DFT results

Formula & System & Theory & Cl-C-Cl angle [degrees] \\
\hline
gaseous CCl2Br2⁻ & doublet, anion of: dibromodichloromethane & ωB97X-D3(BJ) & 112 \\